DFT results

- C17H12ClNO (P-1): r2SCAN+rVV10 shifted to the HSE06 gap refractive index at 589 nm (at 24° from b) 1.59, refractive index at 589 nm (at 38° from c) 2.09, refractive index at 589 nm (at 49° from a) 2.19
- tetragonal LaNiAs₂ (I-4m2): r2SCAN electrons per atom (filled shells, La 5d) 2.2, electrons per atom (filled shells, La 4f) 0.2, band centre from the Fermi level (filled shells, La 4f) -1.74 eV, electrons per atom (filled shells, Ni 3d) 8.9, band centre from the Fermi level (filled shells, Ni 3d) -1.97 eV, electrons per atom (filled shells, As 4s) 1.6
- ScZrAg (C2/m): r2SCAN electrons per atom (filled shells, Sc 3d) 1.8, band centre from the Fermi level (filled shells, Sc 3d) -1.31 eV, electrons per atom (filled shells, Zr 4d) 3.2, band centre from the Fermi level (filled shells, Zr 4d) -1.25 eV, electrons per atom (filled shells, Ag 4d) 9.8, band centre from the Fermi level (filled shells, Ag 4d) -5.17 eV
- monoclinic YAu₂Sn₂ (P2₁/m): r2SCAN nearest neighbours (Au–Sn) 2.73 Å, nearest neighbours (Y–Au) 2.94 Å
- rhombohedral Ca₃Ta₃VN₈ (R-3m): r2SCAN mean Bader basin volume (Ca) 11.5 Å³, mean Bader basin volume (Ta) 10.0 Å³, mean Bader basin volume (V) 7.9 Å³, mean Bader basin volume (N) 14.1 Å³
- TaVC (P3m1): r2SCAN interband ε2 (0.5 eV) 65, interband ε2 (0.75 eV) 50, interband ε2 (1 eV) 38, interband ε2 (1.25 eV) 30, interband ε2 (1.5 eV) 27, interband ε2 (2 eV) 22
- orthorhombic Cr₂RhIr₅ (Amm2): r2SCAN density 17.8 g/cm³
- monoclinic RbKPbO₃ (C2/c): r2SCAN nearest neighbours (Pb–O) 2.03 Å, nearest neighbours (K–O) 2.52 Å, nearest neighbours (Rb–O) 3.03 Å
- tetragonal BaSr₃Ca₁₂ (P4/mmm): r2SCAN volume 47 Å³ per atom
- tetragonal YbCu₂Ge₂ (I4/mmm): r2SCAN permittivity at 633 nm (ε1) 0.43, permittivity at 633 nm (ε2) 12
- SrMg4Ge2 (P42/mnm): r2SCAN states at the Fermi level per eV per atom of its element (Sr 4d) 0.54, states at the Fermi level per eV per atom of its element (Ge 4s) 0.029, states at the Fermi level per eV per atom of its element (Ge 4p) 0.27
- cubic Ca₆Si₂NF (Fm-3m): r2SCAN mean electron mass 0.14 electron masses